DFT results

TiCr3C2Si2 in #156, chlorine-on-carbon substitution (next to 3 Cr and 3 Ti), 1 in every 8 substituted | r²SCAN (remark: doubtful: it includes the strain energy of another functional's geometry) | substitutional energy 2.86 eV
(010) ScTa2Ru surface in #71, film thickness 4.5 Å | HSE06 | DOS within ~0.2 eV of EF 0.820 states/eV per atom
γ′-TaCo3, ruthenium-on-tantalum substitution, 1 in every 8 substituted | LDA | DOS within ~0.4 eV of EF 1.151 states/eV per atom
hexagonal pentatitanium trisilicide, antimony-on-titanium substitution (15-fold site), 1 in every 20 substituted | PET-MAD-S 1.6 (machine-learned potential) | substitutional energy 2.28 eV
Mg2Rh in #140, lithium-on-magnesium substitution, 1 in every 16 substituted | optB88-vdW (remark: doubtful: it includes the strain energy of another functional's geometry) | substitutional energy 0.60 eV
beta-Nb2C in P-31m, B substituting for C (site 1 of 2), 16.7% B | r²SCAN | lattice parameter along the a axis 5.452 angstrom | length of lattice vector c 4.977 angstrom | mean dopant-site bond length (CN = 6) 2.258 angstrom | ΔV/V (per-atom volumes) 1.375 %
Ti2Pt2InBi in #122 | r²SCAN (remark: doubtful) | effective mass of electrons 0.70 m0
(001) MgAuAg3 surface in #63, film thickness 8.1 Å | PBEsol | DOS within ~0.2 eV of EF 0.342 states/eV per atom
elemental silicon-III, palladium at a substitutional site, 1 in every 64 substituted | PBEsol | calculated gap between the highest occupied and lowest unoccupied levels 0.000 eV
G-phase MnAl12 | LDA | DOS within ~0.4 eV of EF 0.305 states/eV per atom
Rb2Pd3S4 in Fddd | r²SCAN+rVV10 | calculated smallest valence-to-conduction band gap at the same k-point 1.563 eV
Ba3MgFe2O9 in #164, neutral missing oxygen atom (next to 2 Fe), calculated in a cell of 30 atoms | PBEsol (remark: doubtful) | calculated maximum gap around the Fermi energy 0.307 eV
V4Cr5 in I4/mmm | LDA | DOS within ~0.2 eV of EF 0.732 states/eV per atom
Sn2Pt2S5Se3 in #6, neutral missing sulfur atom (site 5 of 5), 24-atom supercell, referenced to the pure elements | rVV10 | defect formation energy 1.98 eV
Mg3HfNi4 in #123, neutral missing magnesium atom (next to 1 Hf, 5 Mg and 8 Ni), calculated in a cell of 32 atoms | HSE12s | DOS within ~0.4 eV of EF 0.461 states/eV per atom
YPtAl in #62 | MACE-MPA-0 (machine-learned potential) | E_f -1.17 eV atom⁻¹
(010) IrBiP surface in #14, film thickness 9.4 Å | HSE06 | calculated band gap Eg 0.00 eV
InAl2P3 in #156, zinc-on-aluminum substitution (site 4 of 4), 1 in every 16 substituted | PBEsol+D3(BJ) (remark: doubtful: it includes the strain energy of another functional's geometry) | substitutional energy 1.49 eV
Ba2ZrRuO6 in #139, fluorine-on-oxygen substitution, 1 in every 18 substituted | LDA (remark: doubtful: it includes the strain energy of another functional's geometry) | substitutional energy -0.62 eV
CaAuZn2 in #63 | LDA | DOS within ~0.2 eV of EF 0.552 states/eV per atom
Mg3RhZn8 in #160 | PBEsol (remark: doubtful) | DOS within ~0.4 eV of EF 0.227 states/eV per atom
HfTe in #187 | SOGGA11 | DOS within ~0.4 eV of EF 0.201 states/eV per atom
(10-11) WMoRu6 surface in #164, film thickness 8.3 Å | HSEsol (remark: doubtful: it includes the strain energy of another functional's geometry) | surface formation energy 3.39 J m-2
(110) Ti2Pd2GaSb surface in #122, film thickness 6.4 Å | PBEsol | surface formation energy 1.77 J m-2
(110) Ba2CaFeO6 surface in #225, film thickness 11.5 Å | PBEsol | DOS within ~0.2 eV of EF 0.438 states/eV per atom | spin polarisation of the electronic states near the Fermi level -87.85 % | maximum spin magnetic moment on a single atom 2.204 μB
CrSn2 in #70 | HSE06 (remark: not the ground state) | magnetic moment per atom 1.22 μ_B/atom
Mg14InBi in P4/mmm | r²SCAN | lattice parameter along the a axis 6.348 angstrom | length of lattice vector c 9.113 angstrom
(100) Ba2IrO4 surface in #139, film thickness 6.0 Å | SCAN+rVV10 (remark: doubtful: it includes the strain energy of another functional's geometry) | surface formation energy 1.25 J m-2
SrSbO2Cl in #63 | DD-r²SCANH | calculated maximum gap around the Fermi energy 5.132 eV | calculated gap between the highest occupied and lowest unoccupied levels 5.132 eV
(010) LaY2Ni4Zn2 surface in #12, film thickness 4.1 Å | r²SCAN | workfunction 2.60 eV
elpasolite Cs2NaBiF6 in #225, neutral hydrogen in an interstitial position, calculated in a cell of 30 atoms | HSE06 | calculated maximum gap around the Fermi energy 3.624 eV | calculated gap between the highest occupied and lowest unoccupied levels 1.841 eV | total magnetization of the cell 1 μB | maximum spin magnetic moment on a single atom 0.421 μB
FeCoPt2 in #139 | r²SCAN | DOS within ~0.4 eV of EF 0.483 states/eV per atom | spin polarisation of the electronic states near the Fermi level -39.81 % | maximum spin magnetic moment on a single atom 3.373 μB